Calculated properties

When the (Si_{La}–Zr_{La}) defect complex in hexagonal La2O3 (P-3m1, no. 164) (net charge +2, C1 with pseudo-Cs symmetry) is calculated with PBEsol at r2SCAN's lattice, the ⟨d(Si–O)⟩ over 4 O neighbors of the defect Si is 1.670 Å.
When Be on Ga's site next to Si on Ga's site in beta-Ga2O3 (C2/m) (charge 0, at a 4-fold site of Ga, C1 symmetry) is calculated with PBEsol at r2SCAN's lattice, the ⟨d(Si–O)⟩ over 4 O neighbors of the defect Si is 1.666 Å and the ⟨d(Be–O)⟩ over 2 O neighbors of the defect Be is 1.661 Å.
When Si on In's site next to Zn on In's site in bixbyite In2O3 (Ia-3) (charge 0, C1 symmetry) is calculated with RPBE at r2SCAN's lattice (remark: the structure may be metastable in r2SCAN), the ⟨d(Si–O)⟩ over 4 O neighbors of the defect Si is 1.705 Å.